Computed values

According to DFT (PBEsol), LiSr2ReO6 (I4/m) has a unit-cell edge length a of 5.510 Å, a c-axis lattice parameter of 7.972 Å, a density of 6.373 g/cm^3, an average nearest-neighbor distance ⟨dNN⟩ of 2.041 Å and an average distance from Sr to its 12 nearest neighbors of 2.785 Å.
According to DFT (PBEsol), Mg substituting for Ca in Ca3NbO4 (Pm-3m) (1 in 12) has a unit-cell edge length a of 4.598 Å, an average distance from the dopant site to its 6 nearest neighbors of 2.182 Å and a change in cell volume per atom of -1.779 %.
At the DFT (PBE) level, Al1 Mo2 Sn1 Ti4 (R3̄m) shows a unit-cell edge length a of 4.542 Å and a c-axis lattice parameter of 22.32 Å.
At the DFT (PBE) level, Sn substituting for Al in CsAlO2 (Fd-3m) (1 in 8) shows a unit-cell edge length a of 8.305 Å, an average distance from the dopant site to its 4 nearest neighbors of 2.063 Å and a change in cell volume per atom of 3.588 %.
At the DFT (PBEsol) level, Co1 Pd1 Si4 (P4/mmm) shows a unit-cell edge length a of 3.790 Å and a c-axis lattice parameter of 5.836 Å.
According to rVV10, In_W in Mo1 S2 Te2 W1 (P3m1) (1 in 4) has a unit-cell edge length a of 3.457 Å, a c-axis lattice parameter of 13.20 Å, an average distance from the dopant site to its 6 nearest neighbors of 2.798 Å and a change in cell volume per atom of 2.962 %.
At the DFT (PBEsol) level, Ge1 Si5 (C2/m) shows a unit-cell edge length a of 14.39 Å, a b-axis length of 3.860 Å, a c-axis lattice parameter of 9.231 Å and a β angle of the conventional unit cell of 106.0 deg.
At the r²SCAN+D3(BJ) level, Se1 Te1 W1 (P6₃mc) shows a unit-cell edge length a of 3.414 Å and a c-axis lattice parameter of 13.56 Å.
At the DFT (PBEsol) level, Mo2Co2Ni (I4/mmm) shows a unit-cell edge length a of 2.600 Å, a c-axis lattice parameter of 18.25 Å, a density of 9.920 g/cm^3, an average nearest-neighbor distance ⟨dNN⟩ of 2.496 Å and a separation of the closest pair of atoms of 2.436 Å.
According to PBE+D3(BJ), Cl_Se (next to 3 Nb) in Nb1 S2 Se2 W1 (P3m1) (12.5% Cl) has a unit-cell edge length a of 3.273 Å, a c-axis lattice parameter of 12.39 Å, an average distance from the dopant site to its 3 nearest neighbors of 2.539 Å and a change in cell volume per atom of -0.461 %.
According to DFT (PBEsol), Ge4 S1 Te3 (Pm) has a unit-cell edge length a of 4.209 Å, a b-axis length of 4.063 Å, a c-axis lattice parameter of 11.66 Å and a β angle of the conventional unit cell of 92.25 deg.
According to DFT (PBE), C_N (next to 6 Sc) in In1 N4 Sc3 (P4/mmm) (1 in 16) has a unit-cell edge length a of 3.233 Å, a c-axis lattice parameter of 9.201 Å, an average distance from the dopant site to its 6 nearest neighbors of 2.292 Å and a change in cell volume per atom of 0.702 %.
According to DFT (PBE), O_N (site 1 of 5) in Al1 Ga5 N5 P1 (P3m1) (6.67% O) has a unit-cell edge length a of 3.316 Å, a c-axis lattice parameter of 16.46 Å, an average distance from the dopant site to its 4 nearest neighbors of 2.085 Å and a change in cell volume per atom of 1.296 %.
At the r2SCAN meta-GGA level, Ge3 Si5 Sn6 (P1) shows a unit-cell edge length a of 4.210 Å, a b-axis length of 9.492 Å and a c-axis lattice parameter of 10.25 Å.
At the DFT (PBEsol) level, C1 Hf1 N1 Nb1 (R3m) shows a unit-cell edge length a of 3.162 Å and a c-axis lattice parameter of 15.59 Å.
At the DFT (PBE) level, N_S (site 6 of 6) in Li1 S2 Sc1 (P3m1) (1 in 18) shows a unit-cell edge length a of 3.916 Å, a c-axis lattice parameter of 19.69 Å, an average distance from the dopant site to its 3 nearest neighbors of 2.054 Å and a change in cell volume per atom of -3.856 %.